Calculated properties

Mn₂Sb₃Te (1 0 1) in Pm, outermost layer a half-occupied layer of Te, subsurface Sb / r²SCAN / mean surface excess energy per unit area 0.73 J m-2 / mean tensile surface stress τ (in-plane average) 0.9 N/m
SrGeO₃ (strontium germanate) in Pm3̄m, (1 0 0) slab, outermost layer GeO₂, subsurface SrO and, on the other side, outermost layer SrO, subsurface GeO₂ / r²SCAN / mean surface excess energy per unit area 1.28 J m-2 / mean tensile surface stress τ (in-plane average) 2.7 N/m
copper metaborate CuB₂O₄ (1 1 0), outermost layer O, subsurface B and, on the other side, outermost layer O, subsurface CuBO / r²SCAN / mean surface excess energy per unit area 1.25 J m-2 / filled surface-state position with respect to the VB maximum 0.72 eV / unoccupied surface-state position below the conduction band edge 0.27 eV / mean tensile surface stress τ (in-plane average) 0.7 N/m
CoFe₇ (0001) in R3̄m, outermost layer Fe, subsurface Co and, on the other side, outermost layer Fe, subsurface Fe, Fe and Fe / r²SCAN / mean surface excess energy per unit area 2.73 J m-2 / mean tensile surface stress τ (in-plane average) 1.6 N/m